Computed values

| crystal | symmetry | case | experiment | functional | remark | result |
|---|---|---|---|---|---|---|
| Zn2SnS4 | I-4 | - | - | LDA | without LO-TO splitting | highest phonon wavenumber at q = 0 (without LO–TO splitting) 359 cm⁻¹ |
| In2SnTe | I-42d | - | - | r2SCAN | - | ρ 5.401 g/cc; mean nearest-neighbour (NN) spacing 2.838 angstrom; lattice parameter a 6.609 angstrom; c-axis length 13.40 angstrom; mean bond length between the Te site and its 4 nearest neighbours 2.956 angstrom |
| ordered RbBa0.5Sr0.5Sb | P-4m2 | - | - | SevenNet-l3i5 (machine-learned potential) | - | volume 49 Å³ per atom |
| ordered CdS0.25Se0.25Te0.5 | P-42m | +2.25% shear strain between [001] and [100] | - | HSE06 | - | wavenumber of the lowest-lying optical phonon at the Brillouin zone centre (negative if imaginary) 43.08 cm⁻¹ |
| rubidium hexafluorotantalate | Fm-3m | +2% uniaxial strain along [001] | - | PBEsol | - | energy relative to the unstrained structure 0.919 meV atom⁻¹; longitudinal stress in uniaxial tension (+) or compression (−) 0.521 GPa |
| AgSbSe | Pnma | - | - | PBEsol | - | shear modulus (VRH average) 10.99 GPa; isotropic Young's modulus in the Voigt–Reuss–Hill (VRH) scheme 30.53 GPa; Poisson's ratio (Hill) 0.389; longitudinal wave velocity of the polycrystalline aggregate 3.178 km/s; transverse sound velocity vt of the polycrystalline aggregate 1.353 km/s; Debye temperature ΘD from the average sound velocity 149.1 K |
| ordered ZrW0.5Mo0.5 | P4mm | - | - | r2SCAN | - | ρab (phonon-limited, 300 K) 24.42 μΩ cm; e-ph resistivity at 300 K (I ∥ c) 39.42 μΩ cm; λep 0.645; conduction-electron mean free path at 300 K 3.917 nm |
| BaBO3 | P1 | - | - | r2SCAN | - | wavenumber of the lowest-lying optical phonon at the Brillouin zone centre (negative if imaginary) 50.94 cm⁻¹; direction-averaged optical dielectric constant 2.791; long-wavelength index of refraction (isotropic average) 1.671 |
| ordered HgS0.8Te0.2 | I-4m2 | - | - | HISS | - | electron band mass 0.04 m_e |
| Ge2PtSe5S | Cm | - | - | r2SCAN+rVV10 | - | hole effective mass (harmonic mean over directions) 0.505 m_e; Γ-point frequency of the computational cell's topmost phonon branch 319.6 cm⁻¹; energy of mixing ΔE_mix (reference states: Ge2PtS6 and Ge2PtSe6, both in space group C2/m) 9.726 meV atom⁻¹ |
| Sr2CaTe3 | P-3m1 | - | - | PBEsol | - | wavenumber of the lowest-lying optical phonon at the Brillouin zone centre (negative if imaginary) 66.18 cm⁻¹; direction-averaged optical dielectric constant 6.455; lattice thermal conductivity at 300 K, averaged over x, y and z 5.763 W/m-K; 300 K lattice thermal conductivity (LTC) transverse to the c axis 5.656 W/m-K; c-axis κ_lat at 300 K 5.978 W/m-K; average lattice thermal conductivity of the isotopically pure crystal at 300 K 5.923 W/m-K |
| SrCu2Sn | R-3m | - | - | PBEsol | - | wavenumber of the lowest-lying optical phonon at the Brillouin zone centre (negative if imaginary) 53.88 cm⁻¹; ρab (phonon-limited, 300 K) 13.70 μΩ cm; e-ph resistivity at 300 K (I ∥ c) 44.30 μΩ cm; λep 0.359; conduction-electron mean free path at 300 K 10.54 nm |
| Al3BN2P2 | P-4m2 | - | - | sX-LDA | - | computed minimum vertical band gap 0.797 eV |
| Ru4AlSn3 | Im-3m | - | - | r2SCAN | - | longitudinal wave velocity of the polycrystalline aggregate 5.622 km/s; transverse sound velocity vt of the polycrystalline aggregate 2.999 km/s; Debye temperature ΘD from the average sound velocity 398.6 K |
| ScSbO4 | Cmmm | - | - | r2SCAN | - | volume 12 Å³ per atom |
| Zr4AsO2S | P-6m2 | - | - | MACE-MPA-0 (machine-learned potential) | - | shear modulus (VRH average) 57.74 GPa; isotropic Young's modulus in the Voigt–Reuss–Hill (VRH) scheme 154.9 GPa; elastic stiffness constant C11 221.5 GPa; elastic stiffness constant C12 130.7 GPa; elastic stiffness constant C13 136.8 GPa; elastic stiffness constant C33 215.8 GPa |
| Ca3FeNb2O9 | P-3m1 | - | - | AM05+SOC | - | average DOS within approximately ±0.4 eV of the Fermi level 0.346 states/eV per atom; maximum local spin moment 1.839 Bohr magnetons; maximum absolute m_orb over all atomic sites 0.078 Bohr magnetons |
| L12 titanium trialuminide | - | - | TiAl3 (I4/mmm): Poisson's ratio = 0.18; TiAl3 (tI8, I4/mmm): shear modulus = 93 GPa (polycrystal, average of single-crystal constants); TiAl3 (I4/mmm): Young's modulus = 220 GPa (nanoindentation) | r2SCAN | - | average DOS within approximately ±0.4 eV of the Fermi level 0.527 states/eV per atom; shear modulus (VRH average) 79.61 GPa; isotropic Young's modulus in the Voigt–Reuss–Hill (VRH) scheme 194.4 GPa; Γ-point frequency of the computational cell's topmost phonon branch 362.1 cm⁻¹; Poisson's ratio (Hill) 0.221; longitudinal wave velocity of the polycrystalline aggregate 8.018 km/s |
| ordered In0.6Al0.4As0.6Sb0.4 | R3m | - | - | PET-OMat-S+D3(BJ) (machine-learned potential) | - | formation energy from the elements -0.1 eV per atom |
| BiTeSe | C2/m | - | - | HSE06 | doubtful: it includes the strain energy of another functional's geometry | formation energy from the elements -0.2 eV per atom |
| Ru2PtAl3 | Cmmm | at 4.5 GPa | - | PET-OMAD-S (machine-learned potential) | without LO-TO splitting | highest phonon wavenumber at q = 0 (without LO–TO splitting) 363 cm⁻¹ |
| Ba3Be3AsP2H3 | R3 | - | - | GW (G₀W₀@HSE06) | - | computed band gap 2.5 eV |
| ordered Cd0.5Zn0.5SiAs2 | I-4 | +1% biaxial strain in the (100) plane | - | PET-MAD-S 1.6 (machine-learned potential) | - | wavenumber of the lowest-lying optical phonon at the Brillouin zone centre (negative if imaginary) 64.38 cm⁻¹ |
| Na3H2F | Immm | - | - | HSE06 | - | bulk modulus 31 GPa |
| La4Ti3O12 | R-3 | +2.4% biaxial strain in the (11-20) plane, other dimensions held | - | PBEsol | - | energy relative to the unstrained structure 15.03 meV atom⁻¹; ⟨σ∥⟩ (tension positive) 7.788 GPa |
| FePb2 | P42/mnm | - | - | BEEF-vdW | not the ground state; doubtful | volume 26 Å³ per atom |
| Cs2PuBrCl5 | Cm | - | - | r2SCAN | - | maximum local spin moment 4.348 Bohr magnetons |
| Rb2GeF4Br2 | I4/mmm | +2.25% biaxial strain in the (100) plane | - | PBEsol | - | wavenumber of the lowest-lying optical phonon at the Brillouin zone centre (negative if imaginary) 39.00 cm⁻¹; direction-averaged optical dielectric constant 2.322; long-wavelength index of refraction (isotropic average) 1.524 |
| rubidium tellurate | I-42m | - | - | HSE12s | - | computed band gap 5.2 eV |
| Au3Ag3Sn2 | P-6m2 | on the lattice of Ni3Ag3Sn2 | - | PBEsol | - | average DOS within approximately ±0.2 eV of the Fermi level 0.230 states/eV per atom |
| titanium monoselenide | P-6m2 | - | - | PBEsol | - | wavenumber of the lowest-lying optical phonon at the Brillouin zone centre (negative if imaginary) 272.3 cm⁻¹ |
| ordered MgAsS2Br0.5Cl0.5 | Cm | - | - | MACE-MPA-0 (machine-learned potential) | without LO-TO splitting | highest phonon wavenumber at q = 0 (without LO–TO splitting) 371 cm⁻¹ |